HSE06 on r2SCAN geometries predicts that an O atom (bonded to 3 In; 3.70 Å from the defect) at interstitial H (charge -1; as H on metal; nearest metals In at 1.8 Å, In at 2.0 Å, In at 3.1 Å, In at 3.4 Å and In at 3.4 Å) in In2O3 in the amorphous phase (remark: such values missed their lab check; a learned potential made the glass; usually not the lowest form at this charge; includes a lasting rearrangement of the glass) has a quadrupole coupling C_Q of ¹⁷O of 4.27 MHz.

r2SCAN gives a freestanding 0.72-nm-thick (110)-oriented thin film of scandium trialuminide in Pm-3m (5 atomic layers, Al-terminated on both sides, ordered H adlayer of 4.2 atoms/nm² on the top surface) a density of states at the Fermi level (per atom of the conductor) of 0.412 states/(eV atom).

RPBE//rev-vdW-DF2 gives splitting of cyclo[CH(SiCl)CHCHCHCH]* into cyclopentadienyl* and SiCl* on CsCl-type RuSi(110) with mixed Ru/Si termination an activation barrier from the adsorbed reactant of 0.73 eV.

rev-vdW-DF2//r2SCAN+rVV10 gives the reaction SiMe2(nOct)(NMe2) → SiMe2(nOct)* + NMe2* (SiMe2(nOct)(NMe2) = (dimethylamino)dimethyl(octyl)silane) on bare Cu(111) (1.48 nm² cell) (remark: not checked against measurements) a reaction energy (from the separated reactants to the adsorbed products) of -0.64 eV.